First-principles data

orthorhombic LaMgGa in Pnma, orthorhombic; r²SCAN; mean interband ε2 from 800 to 2500 nm 26
tetragonal Pd5PbP in P4/mmm, tetragonal; r²SCAN; mean interband ε2 from 800 to 2500 nm 30
tetragonal HfRhPtAu in I-4m2, tetragonal; r²SCAN; mean interband ε2 from 800 to 2500 nm 25
orthorhombic Ir2CuB in Cmcm, orthorhombic; r²SCAN; mean interband ε2 from 800 to 2500 nm 31
hexagonal Zr6ZnTe2 in P-62m, hexagonal; r²SCAN; mean interband ε2 from 800 to 2500 nm 43
tetragonal Sc3RuZn2 in P4/mmm, tetragonal; r²SCAN; mean interband ε2 from 800 to 2500 nm 10
tetragonal Hf5In2Al in I4/mmm, tetragonal; r²SCAN; mean interband ε2 from 800 to 2500 nm 37
orthorhombic ordered W0.75Mo0.25 in Cmmm, orthorhombic; r²SCAN; mean interband ε2 from 800 to 2500 nm 20
rhombohedral BaAg2Au9 in R-3m, rhombohedral; r²SCAN; mean interband ε2 from 800 to 2500 nm 27
Ni4PdPt3 in P4/mmm; r²SCAN; mean interband ε2 from 800 to 2500 nm 46
GaSb2O6 in P42/mnm; r²SCAN; mean interband ε2 from 800 to 2500 nm 1.0
trigonal Hf2MoC3 in P-3m1, trigonal; r²SCAN; mean interband ε2 from 800 to 2500 nm 35
orthorhombic La3Rh3Ga2 in Cmcm, orthorhombic; r²SCAN; mean interband ε2 from 800 to 2500 nm 47
tetragonal SrCuGaGe2 in I-4m2, tetragonal; r²SCAN; mean interband ε2 from 800 to 2500 nm 27
Ti6P2N in C2/m; r²SCAN; mean interband ε2 from 800 to 2500 nm 33
BaPdTlPb in Cmc21; r²SCAN; mean interband ε2 from 800 to 2500 nm 28
RhPd2Al3 in P-3m1; r²SCAN; mean interband ε2 from 800 to 2500 nm 13
Pt3Cu4Au in I4/mmm; r²SCAN; mean interband ε2 from 800 to 2500 nm 38
orthorhombic Tb2Ni3Si5 in Ibam, orthorhombic; r²SCAN; mean interband ε2 from 800 to 2500 nm 36
YRhPdAu in Pmmm; r²SCAN; mean interband ε2 from 800 to 2500 nm 15
tetragonal Sr2Y4Sb3N2 in I4/mmm, tetragonal; r²SCAN+rVV10; mean interband ε2 from 800 to 2500 nm 5.2
Ho4Co3Ga16 in P4/mmm; r²SCAN; mean interband ε2 from 800 to 2500 nm 36
monoclinic NiPtSi2 in P2_1/m, monoclinic; r²SCAN; mean interband ε2 from 800 to 2500 nm 19
monoclinic La2IrSi in P2_1/m, monoclinic; r²SCAN; mean interband ε2 from 800 to 2500 nm 28